Calculated properties

| Crystal | Space group | Case | Functional | Result |
|---|---|---|---|---|
| (120) La2Au5Ge3 surface | No. 72 | - | DFT-r2SCAN | E_ads(H) from r2SCAN -0.34 eV; r2SCAN Ead(OOH) 2.255 eV; r2SCAN adsorption energy of H relative to that of OOH -2.59 eV |
| HfRhGe2 | Pbam | - | DFT-r2SCAN | D_calc 10.94 g/cm³; ΔE vs. competing phases 48 meV/atom; cohesive energy 5.54 eV atom⁻¹; DOS(EF) 0.53 per eV per atom |
| CsSbO2 | No. 15 | - | HSE06 with spin-orbit coupling | calculated band-gap energy 3.41 eV |
| C2S2F4 | No. 61 | Sb_S defect | the study of a defect (r2SCAN+rVV10, against HSE06's band edges) | E_f(defect) at EF = (EV + EC)/2 for the most favorable chemical potentials 4.20 eV; defect formation energy at mid-gap on the lowest-energy site under the most favorable growth conditions 4.20 eV |
| Ga2GeTe | No. 122 | - | rev-vdW-DF2 | enthalpy of formation -0.18 eV atom⁻¹ |
| Li3Cr2VO6 | No. 12 | - | DFT-r2SCAN | atomic volume 8.7 Å3/atom |
| AgZnInTe3 | No. 8 | - | HSE06+D3 | enthalpy of formation -0.36 eV atom⁻¹ |
| β1-NiZn | P4/mmm | (101) surface | DFT-r2SCAN | E_ads(O) from r2SCAN 0.25 eV; E_ads(C) from r2SCAN 2.82 eV; r2SCAN-calculated ΔΔE_ads(C − O) 2.57 eV |